Calculations on GeHf3O8 (P312, trigonal) with LDA yield a calculated minimum direct band gap of 4.823 eV.